First-principles data

At the r2SCAN+rVV10 level, the Ba5SiB2N6 (010) surface in Imm2, orthorhombic shows an ionisation energy of 2.0 eV.
At the r2SCAN level, chalcopyrite BeGeP2 shows a bulk elastic modulus of 91 GPa.
At the r2SCAN level, Sr3Bi2O6 in R-3 shows a modulus of rigidity of 34 GPa and a Young modulus of 87 GPa.
According to r2SCAN, the MgSi2O5 (011) surface in Pnna, orthorhombic has a γ_surf of 1.3 J/m2.
At the HSE06 level, KBa5Po(BO3)3 in Iba2, orthorhombic shows a calculated band gap of 1.6 eV.
According to RPBE, the BiRh4Te7 (10-11) surface in R3, rhombohedral has a DFT-RPBE adsorption energy E_ads of C of 4.33 eV, a ΔE_ads(CH3) at the RPBE level of 1.00 eV and a relative adsorption energy E_ad(C) − E_ad(CH3) at the RPBE level of 3.34 eV.
At the HSE06 level, KAlP2 in C2221 shows a ΔE_f of -0.6 eV/atom.
According to PBEsol, BeAl2C2 in I-42d has a V/N of 10 Å^3/atom.
According to derived from HSE06, and from the study of a defect (r2SCAN+rVV10, against HSE06's band edges, with one trapped carrier's self-interaction removed), an In atom occupying a Sn lattice site in MgSn2S3 in Pnma, orthorhombic has an energy separation between the dopant's acceptor level and the closer band edge of 0.69 eV.
At the r2SCAN+rVV10 level, K2BaGa4Si8Te24 in P222 shows a calculated density of 4.54 g/cc, a formation energy with respect to competing phases of 29 meV atom⁻¹ and a cohesive energy of 3.31 eV/atom.
At the HSE06 level, Ba5PtTi24O54 in Pmm2, orthorhombic shows a calculated band gap of 3.3 eV.
At the LDA level, La3RuIr2In3 in P-62m, hexagonal shows a bulk elastic modulus of 112 GPa.